Computed values

An O atom (bonded to 1 In, 1 Ga and 2 Zn; 3.42 Å from the defect) at an O vacancy holding one H (charge -1; as H on metal; the missing O was bonded to 1 Ga and 2 Zn; nearest metals Zn at 1.6 Å, Ga at 1.7 Å, Zn at 2.1 Å, Zn at 2.8 Å and Zn at 3.7 Å) in low-density amorphous structure of InGaZnO₄ at 5.24 grams per cubic centimetre was studied in HSE06 on r2SCAN geometries (remark: such values missed their lab check; a learned potential made the glass; it may ionize in a larger cell; metals trap two of the electrons, and in HSE06 such forms are almost never as stable as charge +1), where its ¹⁷O quadrupolar coupling constant C_Q equals 0.87 MHz.